Formula & Method & Remark & Result \\
\hline
isolated Cu adatom on Ru(0001) under 1.5% biaxial tensile strain & transition-state theory on RPBE with r2SCAN+rVV10's prefactor & not checked against measurements & jump rate per path along the easiest diffusion direction at 25 °C 3.2e+10 s⁻¹; jump rate per path along the easiest diffusion direction at 100 °C 7.5e+10 s⁻¹ \\
fluorine adatom on copper (110) & transition-state theory on r2SCAN+rVV10 & this method missed its lab check on barriers & jump rate per path along the easiest diffusion direction at 25 °C 5.3e+06 s⁻¹; jump rate per path along the easiest diffusion direction at 100 °C 8.7e+07 s⁻¹; jump rate per path along the easiest diffusion direction at 250 °C 2.2e+09 s⁻¹; jump rate per path along the easiest diffusion direction at 400 °C 1.3e+10 s⁻¹ \\
single Mo adatom on the Mo/Co(0001) surface alloy with 25% Mo in the top layer & transition-state theory on RPBE & not checked against measurements; the added element's arrangement is assumed & jump rate per path along the easiest diffusion direction at 25 °C 43000 s⁻¹; jump rate per path along the easiest diffusion direction at 100 °C 1.7e+06 s⁻¹; jump rate per path along the easiest diffusion direction at 250 °C 1.1e+08 s⁻¹; jump rate per path along the easiest diffusion direction at 400 °C 1.1e+09 s⁻¹ \\
isolated F adatom on the clean p(2×2) buckled-dimer Si(100) surface & transition-state theory on HSE06//r2SCAN+rVV10 & the same calculation in r2SCAN+rVV10 missed its lab check on barriers; may depend on the cell and k-mesh; the prefactor is assumed, and may be tenfold off & jump rate per path along the easiest diffusion direction at 25 °C 4.3e-22 s⁻¹; jump rate per path along the easiest diffusion direction at 100 °C 3.9e-15 s⁻¹; jump rate per path along the easiest diffusion direction at 250 °C 3.7e-07 s⁻¹; jump rate per path along the easiest diffusion direction at 400 °C 0.010 s⁻¹ \\
isolated Mo adatom on Mo(110) with 0.25 ML of Ge substituted into the surface layer & transition-state theory on PBEsol with r2SCAN+rVV10's prefactor & not checked against measurements; the added element's arrangement is assumed & jump rate per path along the easiest diffusion direction at 25 °C 0.0013 s⁻¹; jump rate per path along the easiest diffusion direction at 100 °C 1.4 s⁻¹; jump rate per path along the easiest diffusion direction at 250 °C 4200 s⁻¹; jump rate per path along the easiest diffusion direction at 400 °C 350000 s⁻¹ \\
hydrogen adatom on silver (111) & transition-state theory on PBEsol with r2SCAN+rVV10's prefactor & the same calculation in r2SCAN+rVV10 missed its lab check on barriers & jump rate per path along the easiest diffusion direction at 25 °C 1e+11 s⁻¹; jump rate per path along the easiest diffusion direction at 100 °C 2.7e+11 s⁻¹ \\
isolated W adatom on W(110) with 0.25 ML of Ni substituted into the surface layer & transition-state theory on PBEsol with r2SCAN+rVV10's prefactor & not checked against measurements; the added element's arrangement is assumed & jump rate per path along the easiest diffusion direction at 25 °C 2.6e-14 s⁻¹; jump rate per path along the easiest diffusion direction at 100 °C 4.4e-09 s⁻¹; jump rate per path along the easiest diffusion direction at 250 °C 0.0040 s⁻¹; jump rate per path along the easiest diffusion direction at 400 °C 8.1 s⁻¹ \\
single W adatom on uncoated MgO(100) & transition-state theory on PBEsol with r2SCAN+rVV10's prefactor & the same calculation in r2SCAN+rVV10 missed its lab check on barriers; assumes that the spin changes freely along the path & jump rate per path along the easiest diffusion direction at 25 °C 1.3e-06 s⁻¹; jump rate per path along the easiest diffusion direction at 100 °C 0.0069 s⁻¹; jump rate per path along the easiest diffusion direction at 250 °C 120 s⁻¹; jump rate per path along the easiest diffusion direction at 400 °C 27000 s⁻¹ \\
single Co adatom on monolayer h-BN & transition-state theory on HSE06//r2SCAN+rVV10 with r2SCAN+rVV10's prefactor & the same calculation in r2SCAN+rVV10 missed its lab check on barriers; only a scale, as the barrier is under 3 kT & jump rate per path along the easiest diffusion direction at 25 °C 1.7e+12 s⁻¹; jump rate per path along the easiest diffusion direction at 100 °C 2e+12 s⁻¹; jump rate per path along the easiest diffusion direction at 250 °C 2.4e+12 s⁻¹; jump rate per path along the easiest diffusion direction at 400 °C 2.7e+12 s⁻¹ \\
C_1/α-Al$_2$O$_3$(0001) (adatom on the bare support) & transition-state theory on HSE06//r2SCAN+rVV10 & the same calculation in r2SCAN+rVV10 missed its lab check on barriers; the prefactor is assumed, and may be tenfold off & jump rate per path along the easiest diffusion direction at 25 °C 3.6e-12 s⁻¹; jump rate per path along the easiest diffusion direction at 100 °C 3.3e-07 s⁻¹; jump rate per path along the easiest diffusion direction at 250 °C 0.17 s⁻¹; jump rate per path along the easiest diffusion direction at 400 °C 260 s⁻¹ \\
single Ru atom adsorbed on monolayer WS$_2$ & transition-state theory on rev-vdW-DF2 with r2SCAN+rVV10's prefactor & the same calculation in r2SCAN+rVV10 missed its lab check on barriers & jump rate per path along the easiest diffusion direction at 25 °C 4.7e-05 s⁻¹; jump rate per path along the easiest diffusion direction at 100 °C 0.17 s⁻¹; jump rate per path along the easiest diffusion direction at 250 °C 1900 s⁻¹; jump rate per path along the easiest diffusion direction at 400 °C 340000 s⁻¹ \\
single W adatom on uncoated TiN(100) & transition-state theory on rev-vdW-DF2 with r2SCAN+rVV10's prefactor & the same calculation in r2SCAN+rVV10 missed its lab check on barriers & jump rate per path along the easiest diffusion direction at 25 °C 830 s⁻¹; jump rate per path along the easiest diffusion direction at 100 °C 58000 s⁻¹; jump rate per path along the easiest diffusion direction at 250 °C 7.3e+06 s⁻¹; jump rate per path along the easiest diffusion direction at 400 °C 1.1e+08 s⁻¹ \\
adsorbed Co monomer on clean NiSi(010) (Miller indices referred to the Pnma cell with shortest edge b) & transition-state theory on rev-vdW-DF2 with r2SCAN+rVV10's prefactor & the same calculation in r2SCAN+rVV10 missed its lab check on barriers; functionals disagree on its spin; the thin slab distorts; the surface is metastable, as it has a lower form & jump rate per path along the easiest diffusion direction at 25 °C 9.3e-13 s⁻¹; jump rate per path along the easiest diffusion direction at 100 °C 9.6e-08 s⁻¹; jump rate per path along the easiest diffusion direction at 250 °C 0.050 s⁻¹; jump rate per path along the easiest diffusion direction at 400 °C 74 s⁻¹ \\
single Ni atom adsorbed on monolayer WSe$_2$ & transition-state theory on rev-vdW-DF2 with r2SCAN+rVV10's prefactor & the same calculation in r2SCAN+rVV10 missed its lab check on barriers & jump rate per path along the easiest diffusion direction at 25 °C 0.00052 s⁻¹; jump rate per path along the easiest diffusion direction at 100 °C 0.88 s⁻¹; jump rate per path along the easiest diffusion direction at 250 °C 4200 s⁻¹; jump rate per path along the easiest diffusion direction at 400 °C 460000 s⁻¹ \\
a single Co adatom on Ti(0001) & transition-state theory on r2SCAN+rVV10 with PBEsol's prefactor & this method missed its lab check on barriers; functionals disagree on its spin & jump rate per path along the easiest diffusion direction at 25 °C 2.2e+10 s⁻¹; jump rate per path along the easiest diffusion direction at 100 °C 5.9e+10 s⁻¹ \\
single Pd atom adsorbed on monolayer MoS$_2$ & transition-state theory on PBEsol with r2SCAN+rVV10's prefactor & the same calculation in r2SCAN+rVV10 missed its lab check on barriers & jump rate per path along the easiest diffusion direction at 25 °C 14000 s⁻¹; jump rate per path along the easiest diffusion direction at 100 °C 690000 s⁻¹; jump rate per path along the easiest diffusion direction at 250 °C 6e+07 s⁻¹; jump rate per path along the easiest diffusion direction at 400 °C 7.2e+08 s⁻¹ \\
a single Au adatom on graphene & transition-state theory on rev-vdW-DF2 with r2SCAN+rVV10's prefactor & the same calculation in r2SCAN+rVV10 missed its lab check on barriers; only a scale, as the barrier is under 3 kT & jump rate per path along the easiest diffusion direction at 25 °C 1.7e+11 s⁻¹; jump rate per path along the easiest diffusion direction at 100 °C 2.1e+11 s⁻¹; jump rate per path along the easiest diffusion direction at 250 °C 2.9e+11 s⁻¹; jump rate per path along the easiest diffusion direction at 400 °C 3.4e+11 s⁻¹ \\
individual Rh adatom on the (100) face of rhodium & transition-state theory on RPBE with r2SCAN+rVV10's prefactor & the same calculation in r2SCAN+rVV10 missed its lab check on barriers & jump rate per path along the easiest diffusion direction at 25 °C 0.0081 s⁻¹; jump rate per path along the easiest diffusion direction at 100 °C 6.7 s⁻¹; jump rate per path along the easiest diffusion direction at 250 °C 14000 s⁻¹; jump rate per path along the easiest diffusion direction at 400 °C 990000 s⁻¹ \\
single Au adatom on Au(111) under 3% biaxial compressive strain & transition-state theory on PBEsol with r2SCAN+rVV10's prefactor & not checked against measurements; only a scale, as the barrier is under 3 kT & jump rate per path along the easiest diffusion direction at 100 °C 8.4e+10 s⁻¹; jump rate per path along the easiest diffusion direction at 250 °C 1.8e+11 s⁻¹; jump rate per path along the easiest diffusion direction at 400 °C 2.8e+11 s⁻¹ \\
a single Co adatom on Ta(110) with Sn in a quarter of its top layer & transition-state theory on r2SCAN+rVV10 & not checked against measurements; functionals disagree on its spin; the added element's arrangement is assumed & jump rate per path along the easiest diffusion direction at 25 °C 0.00011 s⁻¹; jump rate per path along the easiest diffusion direction at 100 °C 0.22 s⁻¹; jump rate per path along the easiest diffusion direction at 250 °C 1300 s⁻¹; jump rate per path along the easiest diffusion direction at 400 °C 160000 s⁻¹ \\
a single H adatom on bare GaN(10-10) & transition-state theory on r2SCAN+rVV10 & this method missed its lab check on barriers & jump rate per path along the easiest diffusion direction at 25 °C 1.4e-19 s⁻¹; jump rate per path along the easiest diffusion direction at 100 °C 4.1e-13 s⁻¹; jump rate per path along the easiest diffusion direction at 250 °C 1e-05 s⁻¹; jump rate per path along the easiest diffusion direction at 400 °C 0.14 s⁻¹ \\